Formula & Symmetry & Functional & Result \\
\hline
tetragonal Mo-Mn-Pt compound MoMn2Pt & P4/mmm, no. 123 & DFT (PBEsol) & bulk modulus 265 GPa \\
tetragonal AgCu2PSe4 & I-42m, no. 121 & r²SCANh & computed band gap 1.27 eV \\